DFT results

Crystal, Space group, Functional, Shear modulus [GPa], Young's modulus [GPa], experiment
TiCrGe, P-62m, r2SCAN, 87, 211, -
Be2F8Sn, Pbam, r2SCAN, 15, 38, -
V3CoNi2Si3, Amm2, PBEsol, 120, 303, -
Ca7Ni13, Cmcm, r2SCAN, 40, 105, -
O7Pt2Rh3, P3, r2SCAN, 82, 218, -
Ga4SSe3, P3m1, r²SCAN+rVV10, 21, 51, -
Mn4As3, C2/m, r2SCAN, 38, 95, -
Ac2O2Se, I4/mmm, r²SCAN+rVV10, 30, 80, -
Sc2TiPd4SbTe3, P-42m, r2SCAN, 31, 83, -
O5P2, Pmn21, r²SCAN+rVV10, 34, 82, "O5P2 (amorphous): shear modulus = 12.1 GPa, Young's modulus = 31.1 GPa"
Ir4Mn9Pd7, P4/m, r2SCAN, 83, 213, -
B2FeRu5Ti2, P4/mbm, r2SCAN, 141, 358, -